Compound  Space group  System  Functional  Remark  Result  measured
Cu₂ZnHfS₄  #121  (001) plane strained biaxially by +1.6%  HSE06  -  theoretical smallest direct gap 2.370 eV  -
PtFe₃  #166  -  HSE12s  -  magnetic moment 2.61 μB per atom  PtFe3 (Cu3Au (L1_2) type, ordered, Pm-3m): saturation moment per atom = 2.2 μB (extrapolated to 0 K, magnetization)
LaPtAlSi₂  #107  -  HSE06  -  volume 18.9 Å³ per atom  -
Ba₂GaTaO₆  #225  -  PET-MAD-S 1.6 (machine-learned potential)  without LO-TO splitting  highest zone-center phonon 784 cm⁻¹  -